DFT results

| Crystal | Symmetry | Method | Remark | Result | measured |
|---|---|---|---|---|---|
| BaZnOSe | P6₃mc, hexagonal | MACE-MPA-0+D3(BJ) (machine-learned potential) | - | VRH shear modulus G 23.18 GPa; Young's modulus (Voigt–Reuss–Hill average) 60.93 GPa; single-crystal elastic constant C11 87.91 GPa; single-crystal elastic constant C12 48.49 GPa; single-crystal elastic constant C13 36.70 GPa; single-crystal elastic constant C33 76.71 GPa | - |
| MgPt₆Zn | Fm-3m, cubic | SG4 | - | VRH shear modulus G 93.90 GPa; Young's modulus (Voigt–Reuss–Hill average) 248.5 GPa; single-crystal elastic constant C11 314.6 GPa; single-crystal elastic constant C12 194.0 GPa; single-crystal elastic constant C44 126.4 GPa; VRH Poisson's ratio 0.323 | - |
| MoNiAl | P-6m2, hexagonal | HSE06 | doubtful | VRH shear modulus G 85.47 GPa; Young's modulus (Voigt–Reuss–Hill average) 218.3 GPa; single-crystal elastic constant C11 266.2 GPa; single-crystal elastic constant C12 122.0 GPa; single-crystal elastic constant C13 91.57 GPa; single-crystal elastic constant C33 330.5 GPa | - |
| NbTiSi₂ | Amm2, orthorhombic | PET-MAD-S 1.6 (machine-learned potential) | - | VRH shear modulus G 103.9 GPa; Young's modulus (Voigt–Reuss–Hill average) 257.8 GPa; VRH Poisson's ratio 0.241; isotropic aggregate VP 7.463 km s⁻¹; polycrystalline transverse sound velocity 4.361 km s⁻¹; θD from elastic constants 584.2 K | - |
| hcp Li | P63/mmc | PET-OMAD-S (machine-learned potential) | - | VRH shear modulus G 4.49 GPa; Young's modulus (Voigt–Reuss–Hill average) 12.07 GPa; single-crystal elastic constant C11 18.71 GPa; single-crystal elastic constant C12 13.21 GPa; single-crystal elastic constant C13 6.33 GPa; single-crystal elastic constant C33 26.61 GPa | Li (Im-3m): shear modulus = 4.22 GPa, Young's modulus = 11.47 GPa |
| Cd₄As₃P₅ | P2, monoclinic | PBEsol | - | VRH shear modulus G 24.84 GPa; Young's modulus (Voigt–Reuss–Hill average) 63.92 GPa; ω_max(Γ) of the simulation cell 434.6 cm^-1; mixing energy relative to CdAs₂ and CdP₂ in the I4122 structure 17.61 meV atom⁻¹; VRH Poisson's ratio 0.287; isotropic aggregate VP 4.060 km s⁻¹ | - |
| YGaO₂S | P4mm, tetragonal | PET-OMAD-S (machine-learned potential) | - | VRH shear modulus G 53.12 GPa; Young's modulus (Voigt–Reuss–Hill average) 137.0 GPa; single-crystal elastic constant C11 195.5 GPa; single-crystal elastic constant C12 100.3 GPa; single-crystal elastic constant C13 56.20 GPa; single-crystal elastic constant C33 171.6 GPa | - |
| Mo₂WAl | Fm-3m, cubic | EAM (force field) | - | VRH shear modulus G 79.87 GPa; Young's modulus (Voigt–Reuss–Hill average) 209.9 GPa; single-crystal elastic constant C11 290.0 GPa; single-crystal elastic constant C12 137.8 GPa; single-crystal elastic constant C44 82.50 GPa; VRH Poisson's ratio 0.314 | - |
| BaCa4O5 | C2/m | rigid-ion Morse (force field) | - | VRH shear modulus G 52.38 GPa; Young's modulus (Voigt–Reuss–Hill average) 133.1 GPa; VRH Poisson's ratio 0.271; isotropic aggregate VP 6.283 km s⁻¹; polycrystalline transverse sound velocity 3.524 km s⁻¹; θD from elastic constants 474.9 K | - |
| In2P2S2TeSe5 | P1 | PET-OMAD-S+D3(BJ) (machine-learned potential) | - | VRH shear modulus G 13.68 GPa; Young's modulus (Voigt–Reuss–Hill average) 35.36 GPa; ω_max(Γ) of the simulation cell 519.2 cm^-1; mixing energy relative to InPSSe₃ and InPSTe₃ in the P1 structure 7.289 meV atom⁻¹; VRH Poisson's ratio 0.292; isotropic aggregate VP 3.099 km s⁻¹ | - |
| Hg₆S₅Se | C2/m, monoclinic | SevenNet-l3i5 (machine-learned potential) | - | VRH shear modulus G 15.09 GPa; Young's modulus (Voigt–Reuss–Hill average) 42.21 GPa; VRH Poisson's ratio 0.399; isotropic aggregate VP 3.161 km s⁻¹; polycrystalline transverse sound velocity 1.295 km s⁻¹; θD from elastic constants 155.3 K | - |
| Hf₂NbSb | P4/mmm, tetragonal | PET-OMat-S (machine-learned potential) | - | VRH shear modulus G 60.55 GPa; Young's modulus (Voigt–Reuss–Hill average) 156.3 GPa; single-crystal elastic constant C11 194.3 GPa; single-crystal elastic constant C12 118.5 GPa; single-crystal elastic constant C13 63.64 GPa; single-crystal elastic constant C33 241.6 GPa | - |
| Hf₄CuGa | I422, tetragonal | MACE-MPA-0 (machine-learned potential) | - | VRH shear modulus G 38.50 GPa; Young's modulus (Voigt–Reuss–Hill average) 104.1 GPa; single-crystal elastic constant C11 162.1 GPa; single-crystal elastic constant C12 114.6 GPa; single-crystal elastic constant C13 87.25 GPa; single-crystal elastic constant C33 159.0 GPa | - |
| Cd₄Br₅Cl₃ | Pm, monoclinic | HSE06+D3(BJ) | - | VRH shear modulus G 10.86 GPa; Young's modulus (Voigt–Reuss–Hill average) 28.15 GPa; ω_max(Γ) of the simulation cell 221.9 cm^-1; mixing energy relative to CdBr₂ and CdCl₂ in the R-3m structure 3.554 meV atom⁻¹; VRH Poisson's ratio 0.297 | - |
| Zn3Sn3Sb4P2 | Cm | MACE-MPA-0 (machine-learned potential) | - | VRH shear modulus G 15.58 GPa; Young's modulus (Voigt–Reuss–Hill average) 41.96 GPa; ω_max(Γ) of the simulation cell 323.7 cm^-1; mixing energy relative to ZnSnP₂ and ZnSnSb₂ in the R3m structure 17.36 meV atom⁻¹; VRH Poisson's ratio 0.347; isotropic aggregate VP 3.538 km s⁻¹ | - |
| TaTiMo10 | C2/m | EAM (force field) | - | VRH shear modulus G 111.3 GPa; Young's modulus (Voigt–Reuss–Hill average) 289.4 GPa; ω_max(Γ) of the simulation cell 298.3 cm^-1; mixing energy relative to TiMo₅ and TaMo₅ in the Cmmm structure -3.204 meV atom⁻¹; VRH Poisson's ratio 0.300; isotropic aggregate VP 6.140 km s⁻¹ | - |